First-principles data

* GaN(0001):F (3 F per 4 top Ga) + 1.0 HF nm⁻², 1.05 nm² cell: r2SCAN+rVV10 (remark: from a provisional projection; the polar slab has an unscreened field) ⟨ICOHP⟩ of H–F bonds, added H bound to 1 F -6.64 eV, average H–F ICOBI of added H atoms coordinated to 1 F 0.46